[Tersoff (force field)] 6H-SiC (space group P6_3mc), -1% biaxial strain in the (10-10) plane: energy difference ΔE with respect to the unstrained lattice = 3.562 meV per atom, average in-plane stress (σxx + σyy)/2 (tensile > 0) = -5.602 GPa
[PET-OMAD-S (machine-learned potential)] HfZrV2Si2Ge2 (space group Pmm2), -1.5% uniaxial strain along [001]: energy difference ΔE with respect to the unstrained lattice = 1.178 meV per atom, stress along the uniaxial loading direction (positive for tension) = -1.662 GPa